Cd2ZnTe2Se (space group No. 36), anion: Se
functional: r2SCAN+rVV10
hydrolysis energy (forming H2Se): 0.48 eV per H₂O

ordered Mg0.75Cd0.25Se (space group No. 215), anion: Se
functional: r2SCAN+rVV10
hydrolysis energy (forming H2Se): -0.40 eV per H₂O

Na2HfSe3 (space group No. 12), anion: Se
functional: r2SCAN+rVV10
hydrolysis energy (forming H2Se): -0.36 eV per H₂O

CdBeSe2 (space group No. 33), anion: Se
functional: r2SCAN+rVV10
hydrolysis energy (forming H2Se): -1.43 eV per H₂O